Q: What does r2SCAN+rVV10 give for a rock-salt KH (100)/rhombohedral GeTe (11-20) stack?
A: The interfacial work of separation is 0.350 J/m2, the minimum distance across the interface d_min is 1.61 angstrom and the interface dipole potential is -1.37 eV.

Task: estimate the r2SCAN+rVV10 with HSE06 band edges result for cubic CsAu (100) grown on trigonal BaSb₂O₆ (11-20).
Answer: valence-band edge of CsAu above that of BaSb₂O₆ 2.88 eV and conduction-band edge of CsAu above that of BaSb₂O₆ -0.918 eV